| formula | space group | case | method | remark | result |
|---|---|---|---|---|---|
| tetragonal MgLaSi₂ | No. 141 | (110)-oriented surface, 6.0 Å thick layer | HSE | doubtful: it includes the strain energy of another functional's geometry | surface energy γ 1.05 J/m² |
| tetragonal WRu₂ | No. 141 | (001)-oriented surface, 11.7 Å thick layer | GGA-PBEsol | - | average DOS within approximately ±0.2 eV of the Fermi level 0.892 states/eV per atom |
| monoclinic Rb₂MoO₂S₂ | No. 15 | (001)-oriented surface, 8.4 Å thick layer | MGGAC | - | calculated band gap Eg 3.14 eV |
| SnPt₂Se₆ | - | free-standing 2D crystal | HSE12s | - | electron affinity 4.18 eV |